ScZr12Al3 in P4/mmm
functional: PBEsol
density of states within about 0.4 eV of the Fermi level: 1.046 states/eV per atom

A15 Ti3Au
functional: MVS
density of states within about 0.4 eV of the Fermi level: 1.016 states/eV per atom

TaSi2 in P3112, molybdenum at the silicon position, 1 in 18
functional: MVS
density of states within about 0.4 eV of the Fermi level: 0.314 states/eV per atom

Hf4CrN5 in R-3m, neutral chromium vacancy, 40-atom cell
functional: PBEsol
density of states within about 0.4 eV of the Fermi level: 0.282 states/eV per atom
spin polarisation near the Fermi level: -13.76 %
largest spin moment on one atom: 1.711 μB

BaMg4In8 in C2/m
functional: PBEsol
density of states within about 0.4 eV of the Fermi level: 0.402 states/eV per atom

SrHg2InSb in C2/m
functional: LDA
density of states within about 0.4 eV of the Fermi level: 0.300 states/eV per atom

CoNi4Al3 in Cmmm
functional: SOGGA11
density of states within about 0.4 eV of the Fermi level: 0.721 states/eV per atom

NiAs-type TiSe, platinum at the titanium position, 1 in 18
functional: HSE06
density of states within about 0.4 eV of the Fermi level: 0.469 states/eV per atom